Calculated properties

1. I₆InY (C2), nanosheet, 2 layers: rVV10 computed band gap E_g 1.39 eV
2. Ir₂Si₂Sr (I4/mmm): DFT (r2SCAN) DOS near E_F (about ±0.4 eV) 0.261 states/eV per atom
3. Hf2CoNi6 (C2/m): hybrid DFT (HSE06) (remark: doubtful: it includes the strain energy of another functional's geometry) formation energy -0.37 eV per atom
4. Al₂Co₂IrMn₂Pt (P-4m2), Ni_Co (site 1 of 2), 1 in 8: DFT (r2SCAN) substitutional energy -0.34 eV